First-principles data

- Cs2AgAuO2 in Amm2, 2 + 2 superlattice: r2SCAN average bond length from Ag to its 2 closest atoms 2.060 angstrom